Formula	Space group	Case	Method	Remark	Result
monoclinic hafnium oxide	-	point defect Ni_i, charge +3, spin 1/2, about C1 symmetry, nucleus: O with 4 Hf at 2.15 to 2.27 Å, 2.62 Å from the atom with the most spin	r2SCAN on HSE06 geometries	in a test radical the isotropic part was over 25% off the all-electron value	isotropic ¹⁷O hyperfine coupling a -20.5 MHz; axial ¹⁷O hyperfine coupling b (A∥ = a + 2b) -11.8 MHz
α-quartz silica	P3221, no. 154	F_i-N_O pair, charge -1, spin 1/2, about C1 symmetry, nucleus: O with 2 Si at 1.61 Å, 3.35 Å from the atom with the most spin	hybrid DFT (HSE06)	-	isotropic ¹⁷O hyperfine coupling a -2.34 MHz; axial ¹⁷O hyperfine coupling b (A∥ = a + 2b) -0.75 MHz; quadrupole coupling eQVzz/h of ¹⁷O -5.58 MHz; field-gradient asymmetry η 0.18; net spin on the atom (in its Voronoi cell) 0.005 electrons; net p spin on the atom (in its PAW sphere) 0.002 electrons
alpha-alumina	-	point defect Mg_Al, charge 0, spin 1/2, about C1 symmetry, nucleus: O with 3 Al at 1.87 to 2.05 Å and 1 Mg at 2.34 Å, with the most spin	r2SCAN on HSE06 geometries	in a test radical the isotropic part was over 25% off the all-electron value	isotropic ¹⁷O hyperfine coupling a -76.6 MHz; axial ¹⁷O hyperfine coupling b (A∥ = a + 2b) -90.9 MHz
IGZO	P2/m, no. 10	Zn_Ga-Sn_In pair, Ga and Zn ordered in rows, charge +1, spin 1/2, on the In site with 6 O at a mean 2.19 Å, about Cs symmetry, nucleus: O with 3 Zn at 1.97 to 1.98 Å and 1 Ga at 2.00 Å, 2.61 Å from the atom with the most spin	DD-PBE0 on HSE06 geometries	-	isotropic ¹⁷O hyperfine coupling a -11.2 MHz; axial ¹⁷O hyperfine coupling b (A∥ = a + 2b) -14.3 MHz; quadrupole coupling eQVzz/h of ¹⁷O -1.98 MHz; net spin on the atom (in its Voronoi cell) 0.080 electrons